{"compound": "amorphous In-Ga-Zn-O (In:Ga:Zn = 2:3:1)", "system": "O atom (bonded to 1 In and 2 Ga at 1.88 to 2.19 Å), defect-free quenched configuration #4", "method": "r²SCAN with semicore states", "remark": "such values missed their lab check; a learned potential made the glass", "quadrupole coupling C_Q of ¹⁷O [MHz]": 6.13}
{"compound": "amorphous In-Ga oxide (In:Ga = 1:5)", "system": "O atom (bonded to 1 In and 2 Ga; 3.89 Å from the defect) at interstitial H (charge -1; as a hydroxyl; nearest metals Ga at 2.6 Å, Ga at 2.7 Å, Ga at 2.8 Å, Ga at 2.9 Å and Ga at 3.0 Å)", "method": "LAK on r²SCAN geometries", "remark": "such values missed their lab check; a learned potential made the glass; metals trap two of the electrons, and in HSE06 such forms are almost never as stable as charge +1; includes a lasting rearrangement of the glass", "quadrupole coupling C_Q of ¹⁷O [MHz]": 5.44}
{"compound": "amorphous In-Ga-Zn-O (In:Ga:Zn = 4:1:1)", "system": "O atom (bonded to 3 In and 1 Zn; 2.69 Å from the defect) at interstitial H (charge -1; as H on metal; nearest metals Zn at 1.6 Å, In at 1.9 Å, Ga at 2.8 Å, In at 2.9 Å and Ga at 3.0 Å)", "method": "HSE06 on r²SCAN geometries", "remark": "such values missed their lab check; a learned potential made the glass; usually not the lowest form at this charge; includes a lasting rearrangement of the glass", "quadrupole coupling C_Q of ¹⁷O [MHz]": 3.80}
{"compound": "amorphous oxide of In and Ga in the atomic ratio 1:2", "system": "O atom (bonded to 1 In and 2 Ga at 1.88 to 2.21 Å), defect-free quenched configuration #6", "method": "r²SCAN with semicore states", "remark": "such values missed their lab check; a learned potential made the glass", "quadrupole coupling C_Q of ¹⁷O [MHz]": 6.25}
{"compound": "amorphous oxide of In and Ga in the atomic ratio 2:1", "system": "O atom (bonded to 2 In and 1 Ga; 3.26 Å from the defect) at an O vacancy holding one H (charge -1; as H on metal; the missing O was bonded to 2 In and 2 Ga; nearest metals In at 1.9 Å, Ga at 1.9 Å, Ga at 2.1 Å, In at 2.6 Å and Ga at 3.5 Å)", "method": "HSE06 on r²SCAN geometries", "remark": "such values missed their lab check; a learned potential made the glass; metals trap two of the electrons, and in HSE06 such forms are almost never as stable as charge +1", "quadrupole coupling C_Q of ¹⁷O [MHz]": 5.90}
{"compound": "amorphous In-Ga-Zn-O (In:Ga:Zn = 3:2:1)", "system": "O atom (bonded to 2 In and 1 Ga; 3.16 Å from the defect) at an O vacancy (charge +2; the missing O was bonded to 1 In and 2 Ga; nearest metals Ga at 1.7 Å, In at 2.4 Å, Ga at 2.9 Å, Ga at 3.0 Å and In at 3.4 Å)", "method": "r²SCAN", "remark": "such values missed their lab check; a learned potential made the glass; includes a lasting rearrangement of the glass", "quadrupole coupling C_Q of ¹⁷O [MHz]": 4.60, "field-gradient asymmetry η": 0.32}
{"compound": "amorphous In-Ga-Zn oxide (In:Ga:Zn = 1:4:1)", "system": "O atom (bonded to 2 In, 1 Ga and 1 Zn; 2.73 Å from the defect) at an O vacancy holding one H (charge -1; as H on metal; the missing O was bonded to 1 In, 2 Ga and 1 Zn; nearest metals Zn at 2.1 Å, In at 2.2 Å, Ga at 2.2 Å, Ga at 2.8 Å and Zn at 3.1 Å)", "method": "HSE06 on r²SCAN geometries", "remark": "such values missed their lab check; a learned potential made the glass; it may ionize in a larger cell; metals trap two of the electrons, and in HSE06 such forms are almost never as stable as charge +1", "quadrupole coupling C_Q of ¹⁷O [MHz]": -2.15}
{"compound": "a-Ga2O3", "system": "O atom (bonded to 3 Ga; 2.82 Å from the defect) at an O vacancy (charge 0; the missing O was bonded to 3 Ga; nearest metals Ga at 1.4 Å, Ga at 1.8 Å, Ga at 2.2 Å, Ga at 2.8 Å and Ga at 3.0 Å)", "method": "r²SCAN", "remark": "such values missed their lab check; a learned potential made the glass", "quadrupole coupling C_Q of ¹⁷O [MHz]": 3.85, "field-gradient asymmetry η": 0.18}
{"compound": "amorphous oxide of In and Ga in the atomic ratio 3:1", "system": "O atom (bonded to 2 In and 1 Ga; 2.80 Å from the defect) at an O vacancy holding two H (charge +2; as one H on metal and a hydroxyl; the missing O was bonded to 2 In and 2 Ga; nearest metals Ga at 1.8 Å, In at 2.4 Å, Ga at 2.4 Å, In at 2.4 Å and Ga at 3.4 Å)", "method": "HSE06 on r²SCAN geometries", "remark": "such values missed their lab check; a learned potential made the glass", "quadrupole coupling C_Q of ¹⁷O [MHz]": 5.07}
{"compound": "InGaZnO4 (amorphous, quench rate = 3 K/ps)", "system": "O atom (bonded to 1 In, 1 Ga and 1 Zn; 2.98 Å from the defect) at interstitial H (charge -1; as a hydroxyl; nearest metals Zn at 2.5 Å, In at 2.6 Å, In at 2.7 Å, In at 2.7 Å and In at 2.7 Å)", "method": "LAK on r²SCAN geometries", "remark": "such values missed their lab check; a learned potential made the glass; metals trap two of the electrons, and in HSE06 such forms are almost never as stable as charge +1; includes a lasting rearrangement of the glass", "quadrupole coupling C_Q of ¹⁷O [MHz]": 4.89}
{"compound": "amorphous In-Ga-Zn oxide (In:Ga:Zn = 5:1:3)", "system": "O atom (bonded to 2 In and 1 Zn at 1.84 to 2.12 Å), defect-free, quenched sample 6", "method": "LAK on r²SCAN geometries", "remark": "such values missed their lab check; a learned potential made the glass", "quadrupole coupling C_Q of ¹⁷O [MHz]": 4.74}
{"compound": "amorphous oxide of In and Ga in the atomic ratio 1:1", "system": "O atom (bonded to 2 In and 1 Ga; 2.69 Å from the defect) at an O vacancy holding one H (charge -1; as H on metal; the missing O was bonded to 2 In and 1 Ga; nearest metals Ga at 1.9 Å, In at 2.3 Å, In at 2.5 Å, In at 3.6 Å and Ga at 3.7 Å)", "method": "HSE06 on r²SCAN geometries", "remark": "such values missed their lab check; a learned potential made the glass; it may ionize in a larger cell; metals trap two of the electrons, and in HSE06 such forms are almost never as stable as charge +1", "quadrupole coupling C_Q of ¹⁷O [MHz]": 6.29}